Simulation summary

PBEsol run on hexagonal TaZr₃C₂N₂ in P6̄m2, No. 187 finished: elastic constant C33 = 554.8 GPa, elastic constant C44 = 137.0 GPa, Poisson's ratio (Hill average) = 0.248, longitudinal speed of sound in a polycrystal = 7.400 km/s, transverse speed of sound in a polycrystal = 4.284 km/s, elastic Debye temperature = 622.5 K
PBEsol run on tetragonal ZnLaCoAl₂ in P4/mmm, No. 123 finished: elastic constant C33 = 228.6 GPa, elastic constant C44 = 36.30 GPa, Poisson's ratio (Hill average) = 0.242, longitudinal speed of sound in a polycrystal = 5.469 km/s, transverse speed of sound in a polycrystal = 3.192 km/s, elastic Debye temperature = 397.5 K
PBEsol run on rhombohedral Zr₂V₃Cr in R3̄m, No. 166 finished: elastic constant C33 = 216.1 GPa, elastic constant C44 = 27.38 GPa, Poisson's ratio (Hill average) = 0.416, longitudinal speed of sound in a polycrystal = 5.394 km/s, transverse speed of sound in a polycrystal = 2.049 km/s, elastic Debye temperature = 276.9 K
PBEsol run on hexagonal La₃RhAl₃Sn₂ in P6̄2m, No. 189 finished: elastic constant C33 = 141.9 GPa, elastic constant C44 = 69.43 GPa, Poisson's ratio (Hill average) = 0.247, longitudinal speed of sound in a polycrystal = 4.573 km/s, transverse speed of sound in a polycrystal = 2.650 km/s, elastic Debye temperature = 304.0 K
PBEsol run on Mg3BeN2O in P4/mmm finished: elastic constant C33 = 321.6 GPa, elastic constant C44 = 42.91 GPa, Poisson's ratio (Hill average) = 0.268, longitudinal speed of sound in a polycrystal = 8.819 km/s, transverse speed of sound in a polycrystal = 4.963 km/s, elastic Debye temperature = 756.8 K
PBEsol run on rhombohedral Y₂Ru₃Cu in R3̄m, No. 166 finished: elastic constant C33 = 239.5 GPa, elastic constant C44 = 50.29 GPa, Drude plasma energy (mean over directions) = 3.904 eV, Drude plasma energy (in the basal plane) = 4.147 eV, Drude plasma energy (along c) = 3.368 eV, resistivity times mean free path, ρλ (mean over directions) = 11.62 10⁻¹⁶ Ω m²
PBEsol run on hexagonal Y₃RuAl₃Si₂ in P6̄2m, No. 189 finished: elastic constant C33 = 190.7 GPa, elastic constant C44 = 100.1 GPa, Poisson's ratio (Hill average) = 0.214, longitudinal speed of sound in a polycrystal = 6.350 km/s, transverse speed of sound in a polycrystal = 3.828 km/s, elastic Debye temperature = 472.8 K
PBEsol run on tetragonal MgTiPt₆ in P4/mmm, No. 123 finished: elastic constant C33 = 347.1 GPa, elastic constant C44 = 136.0 GPa, Poisson's ratio (Hill average) = 0.297, longitudinal speed of sound in a polycrystal = 4.721 km/s, transverse speed of sound in a polycrystal = 2.536 km/s, elastic Debye temperature = 343.1 K
PBEsol run on Pd3AgCu2 in P-3m1 finished: elastic constant C33 = 288.3 GPa, elastic constant C44 = 51.82 GPa, Drude plasma energy (mean over directions) = 6.443 eV, Drude plasma energy (in the basal plane) = 6.805 eV, Drude plasma energy (along c) = 5.650 eV, resistivity times mean free path, ρλ (mean over directions) = 8.441 10⁻¹⁶ Ω m²
PBEsol run on BaScPt2Zn in I-4m2 finished: elastic constant C33 = 130.0 GPa, elastic constant C44 = 24.05 GPa, Drude plasma energy (mean over directions) = 3.427 eV, Drude plasma energy (in the basal plane) = 3.204 eV, Drude plasma energy (along c) = 3.834 eV, resistivity times mean free path, ρλ (mean over directions) = 19.19 10⁻¹⁶ Ω m²
PBEsol run on CaCd5As4 in P-3m1 finished: elastic constant C33 = 88.62 GPa, elastic constant C44 = 6.02 GPa, Poisson's ratio (Hill average) = 0.423, longitudinal speed of sound in a polycrystal = 3.298 km/s, transverse speed of sound in a polycrystal = 1.207 km/s, elastic Debye temperature = 143.5 K
LDA run on CdSnSeO6 in P312 finished: elastic constant C33 = 151.0 GPa, elastic constant C44 = 39.54 GPa, Poisson's ratio (Hill average) = 0.319, longitudinal speed of sound in a polycrystal = 5.737 km/s, transverse speed of sound in a polycrystal = 2.960 km/s, elastic Debye temperature = 432.8 K
r²SCAN run on tetragonal GaNbO₄ in I4̄, No. 82 finished: elastic constant C33 = 46.60 GPa, elastic constant C44 = 13.04 GPa, Poisson's ratio (Hill average) = 0.248, longitudinal speed of sound in a polycrystal = 4.068 km/s, transverse speed of sound in a polycrystal = 2.356 km/s, elastic Debye temperature = 266.5 K
PBEsol run on tetragonal YRu₂In₂C in P4/mmm, No. 123 finished: elastic constant C33 = 191.9 GPa, elastic constant C44 = 64.44 GPa, Drude plasma energy (mean over directions) = 3.538 eV, Drude plasma energy (in the basal plane) = 3.240 eV, Drude plasma energy (along c) = 4.068 eV, resistivity times mean free path, ρλ (mean over directions) = 14.84 10⁻¹⁶ Ω m²
PBEsol run on rhombohedral Mg₂HfGeSe₆ in R3, No. 146 finished: elastic constant C33 = 87.24 GPa, elastic constant C44 = 20.86 GPa, Poisson's ratio (Hill average) = 0.349, longitudinal speed of sound in a polycrystal = 4.003 km/s, transverse speed of sound in a polycrystal = 1.927 km/s, elastic Debye temperature = 226.5 K
PBEsol run on CoNiRu4 in P4/mmm finished: elastic constant C33 = 435.5 GPa, elastic constant C44 = 211.4 GPa, Poisson's ratio (Hill average) = 0.258, longitudinal speed of sound in a polycrystal = 6.787 km/s, transverse speed of sound in a polycrystal = 3.876 km/s, elastic Debye temperature = 554.3 K
PBEsol run on rhombohedral Mg₂SSe in R3̄m, No. 166 finished: elastic constant C33 = 135.8 GPa, elastic constant C44 = 49.81 GPa, Poisson's ratio (Hill average) = 0.221, longitudinal speed of sound in a polycrystal = 6.230 km/s, transverse speed of sound in a polycrystal = 3.727 km/s, elastic Debye temperature = 462.1 K
PBEsol run on tetragonal HfTaV₂Ge₂ in P4mm, No. 99 finished: elastic constant C33 = 358.2 GPa, elastic constant C44 = 80.92 GPa, Drude plasma energy (mean over directions) = 3.602 eV, Drude plasma energy (in the basal plane) = 3.921 eV, Drude plasma energy (along c) = 2.859 eV, resistivity times mean free path, ρλ (mean over directions) = 16.52 10⁻¹⁶ Ω m²
PBEsol run on tetragonal TaNbCu₃In₃ in P4mm, No. 99 finished: elastic constant C33 = 169.9 GPa, elastic constant C44 = 44.23 GPa, Poisson's ratio (Hill average) = 0.324, longitudinal speed of sound in a polycrystal = 4.371 km/s, transverse speed of sound in a polycrystal = 2.229 km/s, elastic Debye temperature = 290.4 K
PBEsol run on tetragonal MoPd₃Zn₂ in P4/mmm, No. 123 finished: elastic constant C33 = 238.1 GPa, elastic constant C44 = 110.1 GPa, Drude plasma energy (mean over directions) = 5.298 eV, Drude plasma energy (in the basal plane) = 5.431 eV, Drude plasma energy (along c) = 5.021 eV, resistivity times mean free path, ρλ (mean over directions) = 10.92 10⁻¹⁶ Ω m²
PBEsol run on Ca2AuN in R-3m finished: elastic constant C33 = 110.2 GPa, elastic constant C44 = 32.25 GPa, Poisson's ratio (Hill average) = 0.278, longitudinal speed of sound in a polycrystal = 4.109 km/s, transverse speed of sound in a polycrystal = 2.277 km/s, elastic Debye temperature = 280.3 K
HSE06 run on tetragonal CaTiGa in P4/nmm, No. 129 finished: elastic constant C33 = 70.65 GPa, elastic constant C44 = 25.64 GPa, Poisson's ratio (Hill average) = 0.255, longitudinal speed of sound in a polycrystal = 5.003 km/s, transverse speed of sound in a polycrystal = 2.870 km/s, elastic Debye temperature = 332.0 K
PBEsol run on trigonal RhCu₄Al₃ in P3m1, No. 156 finished: elastic constant C33 = 253.7 GPa, elastic constant C44 = 43.47 GPa, Poisson's ratio (Hill average) = 0.336, longitudinal speed of sound in a polycrystal = 5.468 km/s, transverse speed of sound in a polycrystal = 2.718 km/s, elastic Debye temperature = 384.9 K
PBEsol run on tetragonal Si₅GeSn₄ in I4̄m2, No. 119 finished: elastic constant C33 = 103.6 GPa, elastic constant C44 = 49.79 GPa, Poisson's ratio (Hill average) = 0.240, Vickers hardness (empirical estimate) = 6.110 GPa, longitudinal speed of sound in a polycrystal = 5.168 km/s, transverse speed of sound in a polycrystal = 3.022 km/s
PBEsol run on tetragonal Ca₄Mg in I4/m, No. 87 finished: elastic constant C33 = 30.12 GPa, elastic constant C44 = 17.62 GPa, Poisson's ratio (Hill average) = 0.336, longitudinal speed of sound in a polycrystal = 4.271 km/s, transverse speed of sound in a polycrystal = 2.124 km/s, elastic Debye temperature = 213.4 K
vdW-DF3-opt2 run on trigonal RbZnGaBr₆ in P312, No. 149 finished: elastic constant C33 = 17.73 GPa, elastic constant C44 = 8.19 GPa, Poisson's ratio (Hill average) = 0.329, longitudinal speed of sound in a polycrystal = 2.671 km/s, transverse speed of sound in a polycrystal = 1.349 km/s, elastic Debye temperature = 141.3 K
PBEsol run on trigonal In₂GeSTe₂ in P3m1, No. 156 finished: elastic constant C33 = 56.13 GPa, elastic constant C44 = 16.36 GPa, Poisson's ratio (Hill average) = 0.356, longitudinal speed of sound in a polycrystal = 3.332 km/s, transverse speed of sound in a polycrystal = 1.575 km/s, elastic Debye temperature = 179.0 K
PBEsol run on tetragonal Hf₄FeNi in P4/mmm, No. 123 finished: elastic constant C33 = 191.4 GPa, elastic constant C44 = 55.24 GPa, Poisson's ratio (Hill average) = 0.329, longitudinal speed of sound in a polycrystal = 4.067 km/s, transverse speed of sound in a polycrystal = 2.053 km/s, elastic Debye temperature = 265.9 K
PBEsol run on hexagonal Mg₃AgAl₃Ge₂ in P6̄2m, No. 189 finished: elastic constant C33 = 137.3 GPa, elastic constant C44 = 30.26 GPa, Poisson's ratio (Hill average) = 0.279, longitudinal speed of sound in a polycrystal = 5.416 km/s, transverse speed of sound in a polycrystal = 2.999 km/s, elastic Debye temperature = 378.8 K
PBEsol run on tetragonal Ta₂MoZn in P4/mmm, No. 123 finished: elastic constant C33 = 271.7 GPa, elastic constant C44 = 98.43 GPa, Drude plasma energy (mean over directions) = 3.837 eV, Drude plasma energy (in the basal plane) = 3.793 eV, Drude plasma energy (along c) = 3.925 eV, resistivity times mean free path, ρλ (mean over directions) = 18.26 10⁻¹⁶ Ω m²
HSE06 run on ZrMoN in P4/nmm finished: elastic constant C33 = 468.2 GPa, elastic constant C44 = 126.6 GPa, Poisson's ratio (Hill average) = 0.255, longitudinal speed of sound in a polycrystal = 7.548 km/s, transverse speed of sound in a polycrystal = 4.328 km/s, elastic Debye temperature = 604.9 K
r²SCAN run on delta-WN in P6̄m2, No. 187 finished: elastic constant C33 = 726.2 GPa, elastic constant C44 = 124.0 GPa, Poisson's ratio (Hill average) = 0.307, longitudinal speed of sound in a polycrystal = 6.308 km/s, transverse speed of sound in a polycrystal = 3.331 km/s, elastic Debye temperature = 510.5 K